First-principles data

WC predicts that ordered LiCl₀.₇₅Br₀.₂₅ (space group Pm-3m) (+2.4% biaxial strain in the (001) plane) has a lowest zone-center optical phonon frequency (negative if imaginary) of 83.97 cm-1. PBEsol predicts that ordered Mg₂In₀.₅Ga₀.₅PN₄ (space group Pm) has a lowest zone-center optical phonon frequency (negative if imaginary) of 120.5 cm-1, an average ε_∞ of 4.918 and a long-wavelength refractive index n_∞ averaged over polarisation directions of 2.218. HSE06 gives LiAgO2 (space group C2/c) a lowest zone-center optical phonon frequency (negative if imaginary) of 108.3 cm-1. r2SCAN predicts that Ga4AlP3Sb2 (space group R3m) has a lowest zone-center optical phonon frequency (negative if imaginary) of 39.97 cm-1. HSE06 predicts that TiZn (space group P4/nmm) has a lowest zone-center optical phonon frequency (negative if imaginary) of 130.3 cm-1. PBEsol gives brownmillerite Sr₂In₂O₅ (-1% uniaxial strain along [001]) a lowest zone-center optical phonon frequency (negative if imaginary) of 65.76 cm-1. r2SCAN predicts that MgZn5O6 (space group P-3m1) (+1% uniaxial strain along [0001], other dimensions held) has a lowest zone-center optical phonon frequency (negative if imaginary) of 65.73 cm-1, an average ε_∞ of 4.420 and a long-wavelength refractive index n_∞ averaged over polarisation directions of 2.102. r2SCAN+rVV10 gives ScGeSe₃ (space group Cmc2₁) (+0.5% biaxial strain in the (010) plane) a lowest zone-center optical phonon frequency (negative if imaginary) of 20.12 cm-1. PBEsol gives SrNiAuCd (space group R3m) (+4.5% biaxial strain in the (11-20) plane) a lowest zone-center optical phonon frequency (negative if imaginary) of 61.54 cm-1. Stillinger-Weber (force field) gives ordered ZnS₀.₂₅Se₀.₂₅Te₀.₅ (space group P3m1) a lowest zone-center optical phonon frequency (negative if imaginary) of 49.29 cm-1. SevenNet-l3i5 (machine-learned potential) predicts that PdNiGaAl (space group P4mm) (remark: doubtful: it relaxed to a cell whose proportions differ from the given one's by over 8%) has a lowest zone-center optical phonon frequency (negative if imaginary) of 70.76 cm-1. HSE06 gives AuLi₃ (space group Pm-3m) a lowest zone-center optical phonon frequency (negative if imaginary) of 183.4 cm-1. r2SCAN gives ordered Cd₀.₇₅Hg₀.₂₅Se₀.₅S₀.₂₅Te₀.₂₅ (space group Cm) a lowest zone-center optical phonon frequency (negative if imaginary) of 18.91 cm-1. HSE06+D3(BJ) predicts that ordered BaGa₀.₅Al₀.₅ (space group R3m) has a lowest zone-center optical phonon frequency (negative if imaginary) of 55.75 cm-1. r2SCAN predicts that MoCu2Au2 (space group P-3m1) (on the lattice of MoPd2Au2) has a lowest zone-center optical phonon frequency (negative if imaginary) of 20.40 cm-1. HSE06 predicts that InGa3AlN5 (space group R3m) has a lowest zone-center optical phonon frequency (negative if imaginary) of 71.17 cm-1. MACE-MPA-0 (machine-learned potential) gives Ca₂SrZr₂O₇ (space group I4/mmm) a lowest zone-center optical phonon frequency (negative if imaginary) of -126.0 cm-1. rVV10 gives ordered In₀.₇₅Ga₀.₂₅Se (space group R3m) (-0.8% uniaxial strain along [11-20]) a lowest zone-center optical phonon frequency (negative if imaginary) of 18.09 cm-1. PBEsol gives ordered AuCd₀.₅Zn₀.₅ (space group P4/mmm) a lowest zone-center optical phonon frequency (negative if imaginary) of 59.97 cm-1. MACE-MPA-0 (machine-learned potential) predicts that ZrTiMoN₃ (space group Imm2) has a lowest zone-center optical phonon frequency (negative if imaginary) of -98.12 cm-1. WC gives ordered Rb₂S₀.₅Se₀.₅ (space group P4/mmm) (-0.5% biaxial strain in the (001) plane) a lowest zone-center optical phonon frequency (negative if imaginary) of 48.02 cm-1. r2SCAN predicts that NbTa₂C₂ (space group R-3m) has a lowest zone-center optical phonon frequency (negative if imaginary) of 104.9 cm-1. HSE06 predicts that BaTiAs2 (space group P63/mmc) (+2.4% biaxial strain in the (0001) plane) has a lowest zone-center optical phonon frequency (negative if imaginary) of 65.28 cm-1. PET-MAD-S 1.6 (machine-learned potential) gives hexagonal ZrO a lowest zone-center optical phonon frequency (negative if imaginary) of 196.7 cm-1. PET-OMAD-S (machine-learned potential) gives Au₃InSnBi (space group R3) (+5.4% shear strain between [11-20] and [1-100]) a lowest zone-center optical phonon frequency (negative if imaginary) of 23.53 cm-1. HSE06 gives CaAg₂GaGe (space group I4mm) (on the lattice of SrAg2GaGe) a lowest zone-center optical phonon frequency (negative if imaginary) of 43.65 cm-1. PBEsol gives ordered CuGa₀.₅Al₀.₅S₂ (space group I-4) a lowest zone-center optical phonon frequency (negative if imaginary) of 82.37 cm-1. r2SCAN+D3(BJ) predicts that Ti2Nb2SeS (space group Imma) has a lowest zone-center optical phonon frequency (negative if imaginary) of 71.35 cm-1. PBEsol predicts that Cd2YAsO6 (space group R3) has a lowest zone-center optical phonon frequency (negative if imaginary) of 79.46 cm-1, an average ε_∞ of 4.801, a long-wavelength refractive index n_∞ averaged over polarisation directions of 2.191 and a double refraction (n_e − n_o) of -0.059. HSE06 predicts that tetragonal YC2 (space group I4/mmm) (-1% uniaxial strain along [110]) has a lowest zone-center optical phonon frequency (negative if imaginary) of 326.4 cm-1. r2SCAN predicts that RbBiS₂ (space group R3m) has a lowest zone-center optical phonon frequency (negative if imaginary) of 44.85 cm-1, a mean phonon thermal conductivity κ_ph at a temperature of 300 K of 1.374 W m-1 K-1, a lattice thermal conductivity perpendicular to the c axis at room temperature of 1.594 W m-1 K-1, a c-axis κ_lat at room temperature of 0.932 W m-1 K-1 and a direction-averaged lattice contribution to the thermal conductivity at room temperature with every element isotopically pure of 1.375 W m-1 K-1. PBEsol predicts that ordered PtSi₀.₂₅Ge₀.₇₅ (space group Cm) has a lowest zone-center optical phonon frequency (negative if imaginary) of 47.60 cm-1.